First-principles data

formula; space group; functional; calculated bandgap energy [eV]
Th3(BO3)4; I-43d; HSE; 4.63